{"compound": "Ca4SnGe", "space_group": "P21/m, #11", "system": "(100) face", "method": "r²SCAN", "remark": "on (100), with the saddle 0.05 eV below the gas", "r2SCAN activation energy for NH3 dissociation from the gas phase [eV]": 0.00}
{"compound": "LaSi", "space_group": "Cmcm, #63", "system": "(010) face", "method": "r²SCAN", "remark": "on (010), nearest to La and Si", "r2SCAN activation energy for NH3 dissociation from the gas phase [eV]": 0.13, "r2SCAN NH3* dissociation barrier [eV]": 0.78, "energy of the NH3 dissociation transition state with the r2SCAN functional [eV]": 0.13, "r2SCAN final-state (FS) energy of NH3 split into neighbouring adsorbates [eV]": -1.29}